PBEsol run on AuCuMg₂Si₂ (F222), at the lattice parameters of AuCuZn₂Si₂ finished: calculated Eg = 0.00 eV
PBEsol run on CoSi (Pnma) finished: volumetric mass density = 6.349 g/cc, average nearest-neighbor distance = 2.264 angstrom, a-axis length = 5.300 angstrom, lattice parameter b = 2.884 angstrom, c-axis lattice parameter = 5.957 angstrom, mean bond length between the Co site and its 10 nearest neighbours = 2.482 angstrom [experimental value: CoSi (P213): density 6.57 g/cm³]
GW (G₀W₀@PBE) run on As₂S₃ (R-3m) finished: calculated Eg = 0.97 eV [experimental value: As2S3 (amorphous): optical gap 2.35 eV]
r2SCAN run on Hf2ZrCN (R3m), -1.5% biaxial strain in the (0001) plane, other dimensions held finished: DOS within ~0.2 eV of EF = 0.671 states/eV per atom, strain-induced change in total energy = 9.785 meV per atom, average in-plane stress (σxx + σyy)/2 (tensile > 0) = -7.108 GPa
PET-OMAD-S (machine-learned potential) run on Ti₃C₂ (R3m) finished: formation energy = -0.80 eV per atom
PBE run on Nb3WS4Se4, sheet, +3% uniaxial strain in its plane, at right angles to a shortest lattice vector, other dimensions held finished: DOS within ~0.2 eV of EF = 0.622 states/eV per atom
PBE run on ZrSn₃S₈ (R-3m), +0.8% [0001] uniaxial strain finished: a-axis length = 7.459 angstrom, c-axis lattice parameter = 18.39 angstrom, volumetric mass density = 3.956 g/cc, average nearest-neighbor distance = 2.602 angstrom, shortest S–X distance (X in the first shell) = 2.596 angstrom, first-shell S bond distance (max.) = 2.608 angstrom
PBE run on ordered MoS₁.₇₅Se₀.₂₅ (R3m), at the lattice parameters of Sn₄S₇Se finished: highest spin magnetic moment among all atomic sites = 1.457 μB